formula & method & remark & result \\
\hline
isolated Mo adatom on Cu(111) covered with 0.25 ML of S & transition-state theory on PBEsol with r2SCAN+rVV10's prefactor & not checked against measurements; the added element's arrangement is assumed & rate constant k$_{hop}$(25 °C) per path, easiest direction 2.5e-15 s⁻¹; rate constant k$_{hop}$(100 °C) per path, easiest direction 9.2e-10 s⁻¹; rate constant k$_{hop}$(250 °C) per path, easiest direction 0.0021 s⁻¹; rate constant k$_{hop}$(400 °C) per path, easiest direction 7.0 s⁻¹ \\
isolated Cu adatom on Ru(0001) & transition-state theory on PBEsol with r2SCAN+rVV10's prefactor & the same calculation in r2SCAN+rVV10 missed its lab check on barriers & rate constant k$_{hop}$(25 °C) per path, easiest direction 1.4e+10 s⁻¹; rate constant k$_{hop}$(100 °C) per path, easiest direction 3.7e+10 s⁻¹ \\